{"compound": "BHCl(ads) → BH(ads) + Cl(ads) on the Rh(211) surface", "method": "rev-vdW-DF2", "B-Cl separation at the saddle point for the dissociating bond [Å]": 2.52, "modulus of the imaginary harmonic frequency of the transition structure on a rigid slab [cm-1]": 99, "q_ads(TS), net Bader charge [e]": -0.15, "E_ZPE(TS) − E_ZPE(IS) [eV]": -0.01}
{"compound": "BCl₃(ads) → BCl₂(ads) + Cl(ads) on the Cu(111) surface", "method": "rev-vdW-DF2", "B-Cl separation at the saddle point for the dissociating bond [Å]": 2.25, "modulus of the imaginary harmonic frequency of the transition structure on a rigid slab [cm-1]": 191, "q_ads(TS), net Bader charge [e]": -0.63, "E_ZPE(TS) − E_ZPE(IS) [eV]": -0.02}